Ga3Cu5Cr2 in No. 129 was studied in r2SCAN, where its mean atomic volume equals 13.0 Å3/atom.
Within r2SCAN, La2PrScSe6 in Pnnm (no spin) is found to have a formation energy from the elements of -2.24 eV/atom.
Co2Cr3SiC in No. 227 was studied in PBEsol, where its mass density equals 7.41 g/cm^3, its E_hull (compound itself excluded from the hull) equals 23 meV atom⁻¹ and its electronic density of states at the Fermi level N(E_F) equals 0.90 per eV per atom.
CrTeI in P21/m was studied in r2SCAN with spin-orbit coupling, self-consistent, where its K (self-consistent r2SCAN+SOC) equals 0.50 MJ/m³ and its magnetocrystalline anisotropy energy per magnetic site in r2SCAN with self-consistent spin-orbit coupling equals 0.278 meV.